Simulation summary

Calculations on Cs4I3Br [Im-3m] (at 1.5 GPa) with HSE06 yield a computed E_g^dir of 4.828 eV. Calculations on AlBiGa₂N₄ [Pm, no. 6] with PBE yield a mean atomic volume of 13.4 Å³ per atom.